Crystal, Symmetry, Case, Method, Remark, Result, experiment
Sn2PbSi (tin lead silicide), #160, uniaxial strain ε = -2% along [0001], r²SCAN, -, mean transverse normal strain 0.425 %, -
intermetallic Ac2ZnSn, #225, +0.5% (001) biaxial strain, r²SCAN, -, calculated electronic band gap 0.00 eV, -
In2AlGaP3As, Pmm2, at 3 GPa, PBE+D3, -, calculated electronic band gap 1.06 eV, -
CsGeI2Br, #47, -1% (001) biaxial strain, GGA-PBEsol, -, maximum distance from Cs to its first-shell neighbors 4.826 angstrom; lattice strain Δd/d0 of the (001) planes 0.673 %, -
Ga2O3, R3m, -, GGA-PBEsol, without LO-TO splitting, top zone-centre optical mode 692 cm⁻¹, "Ga2O3 (β, C2/m): highest zone-centre phonon 766.7 cm⁻¹ (298 K, Ag(10), highest Raman-active mode)"
NiAg2O4, I41/a, -, PET-OMAD-S (machine-learned potential), -, Voigt–Reuss–Hill shear modulus 34.93 GPa; isotropic Young's modulus in the Voigt–Reuss–Hill (VRH) scheme 95.73 GPa; elastic tensor component C11 236.2 GPa; elastic tensor component C12 87.81 GPa; elastic tensor component C13 80.61 GPa; elastic tensor component C33 159.1 GPa, -
Sn2Ge2SeSTe2, #6, -1.5% (001) biaxial strain, rev-vdW-DF2, doubtful, strain energy per atom 3.260 meV/atom, -
HfMoN2, P-6m2, -, MACE-MPA-0 (machine-learned potential), without LO-TO splitting, top zone-centre optical mode 406 cm⁻¹, -